First-principles data

## MoCoNi2Si5 [I-4m2]
vdW-DF2 results
DOS within ~0.2 eV of EF: 0.427 states/eV per atom

## orthorhombic Cr₅Al [Cmmm]
BLYP results
remark: doubtful
DOS within ~0.2 eV of EF: 0.388 states/eV per atom
spin polarisation in the vicinity of the Fermi level: 1.87 %
maximum local spin moment: 1.824 μB

## tetragonal Sn₃AsTe₂ [I4/mmm], (1 1 0)-oriented surface, 9.1 Å film
HSE06 results
DOS within ~0.2 eV of EF: 0.368 states/eV per atom

## TiBi2 [I4/mcm], (101) surface, 11.2 Å film
MVS results
DOS within ~0.2 eV of EF: 0.603 states/eV per atom

## orthorhombic Ag₂Te₃ [Immm]
HISS results
DOS within ~0.2 eV of EF: 0.197 states/eV per atom

## RbCuFCl2 [I4/mcm], (100) surface, 10.9 Å film
HSE06 results
remark: doubtful: the k-mesh, or the interpolation on it, may be too coarse
DOS within ~0.2 eV of EF: 0.170 states/eV per atom

## Sc2Zn [Pnma], (100) surface, 12.3 Å film
r2SCAN results
DOS within ~0.2 eV of EF: 0.745 states/eV per atom

## orthorhombic WSnS₄ [Pmmn], 2D form, 4 layers
r2SCAN+rVV10+SOC results
DOS within ~0.2 eV of EF: 0.252 states/eV per atom